DD-PBE0 on HSE06 geometries run on 4H-SiC (P63mc), F on C's site next to Sc on Si's site, 4H polytype, charge +1, spin 1/2, on the hexagonal site of C and the quasi-cubic site of Si, about Cs symmetry, nucleus: C with 4 Si at 1.85 to 1.91 Å and 1 Sc at 2.94 Å, 1.85 Å from the atom with the most spin finished: isotropic ¹³C hyperfine coupling constant = 25.9 MHz, dipolar part of the ¹³C hyperfine interaction, (A∥ − A_iso)/2 = 7.17 MHz, N↑ − N↓ in the atom's Voronoi cell = 0.073 electrons
PBEsol on HSE06 geometries run on aluminium nitride, complex formed by a Si atom occupying an Al lattice site and a Be atom occupying an Al lattice site, charge +1, spin 1/2, about Cs symmetry finished: integrated spin density summed over all Al sites = 0.02 electrons, integrated spin density summed over all Be sites = 0.01 electrons, integrated spin density summed over all N sites = 0.96 electrons, integrated spin density summed over all Si sites = 0.00 electrons
RPBE on r²SCAN geometries run on Ga_Ir substitutional defect in amorphous Ir45Ta55, mean over sites (remark: not checked against measurements; a learned potential made the glass; only 2 sites gave a value) finished: energy of substitution with Ga and Ir chemical potentials taken from the bulk elements = 0.54 eV
r²SCAN+rVV10 run on α-cristobalite SiO2(101) with 4.9 single silanols per nm², band of the Si-O stretch of O bonded to Hf and Si (mixed with the bend of OH bonded to Hf and Si; Hf-O stretch of O bonded to Hf and Si; one mode per cell) at the reacting site before the step O-HfCl(OH)2* + H2O → O-Hf(OH)3* + HCl (earlier: HfCl4 binds at O-H and loses Cl as HCl, then H2O replaces the grafted group's Cl with OH, releasing HCl (twice)), 1.6 nm² cell (remark: not checked against measurements) finished: absolute IR intensity A per cell (E-field perpendicular to the surface) = 350 km/mol
LAK on r²SCAN geometries run on amorphous indium gallium zinc oxide with an atomic ratio of In:Ga:Zn = 3:1:2, O atom (bonded to 1 In, 1 Ga and 1 Zn; to 1 In, 1 Ga and 2 Zn without the defect; 3.16 Å from the defect) at interstitial H (charge -1; as H on metal; nearest metals Ga at 1.7 Å, In at 1.9 Å, In at 2.3 Å, Zn at 3.2 Å and Ga at 3.5 Å) (remark: such values missed their lab check; a learned potential made the glass; usually not the lowest form at this charge; the sign means little, as η is near 1) finished: NQCC C_Q for ¹⁷O = 4.07 MHz
r²SCAN + T-matrix and Boltzmann transport run on ZnInGaO4 (R3m), B on In's site, ordered model, charge +3, 1 unpaired electron, B relaxed off the site, no free-carrier scattering, 1e20 defects/cm³, averaged over directions (remark: this method missed its lab check on dopants that give free carriers; the defect's scattering is probably a little low; leaves out scattering by the defect's spin or reorientation; the real, disordered material conducts heat much less well) finished: lattice thermal conductivity at room temperature with a boundary scattering length of 20 nm = 4.23 W/m·K, lattice thermal conductivity at room temperature with a boundary scattering length of 100 nm = 6.40 W/m·K, lattice thermal conductivity at room temperature with a boundary scattering length of 1000 nm = 9.86 W/m·K
r²SCAN+rVV10 run on a 6-atom In cluster on bare GaAs(110), lowest heaped or upright form finished: min. d(In–In), intracluster = 2.89 Å, shortest distance to a surface Ga atom = 2.76 Å, net Bader charge of the cluster = 1.69 e, total Hirshfeld spin moment of the cluster = 0.0 Bohr magnetons, cluster–substrate binding energy excluding the relaxation of the detached cluster (positive = bound) = 6.80 eV
HSE06 run on HfZrO4 (Pc), Cr on Hf's site, net spin 2 μB at charge 0 and 3 μB at charge -1 (remark: such energies were too low in their lab check) finished: vertical emission energy for radiative electron capture at charge state 0 = 2.60 eV, vertical optical transition energy for electron ionization at q = -1 = 5.11 eV